Sr2RhO2S2 in Imm2 (+1% biaxial strain in the (001) plane) was studied in PBE, where its mean atomic volume equals 19 Å3/atom.
orthorhombic NbMoN2 in Pmm2, No. 25 (biaxial ε_∥ = -2.4%, (001) plane) was studied in optB88-vdW, where its mean atomic volume equals 10 Å3/atom.
orthorhombic W2Nb3 in Fmmm, No. 69 (biaxial ε_∥ = -1%, (001) plane) was studied in PBEsol, where its mean atomic volume equals 17 Å3/atom.
hexagonal Na2Hg2CSe in P-6m2, No. 187 was studied in PW91 (remark: doubtful: it relaxed to a cell whose proportions differ from the given one's by over 8%), where its mean atomic volume equals 24 Å3/atom.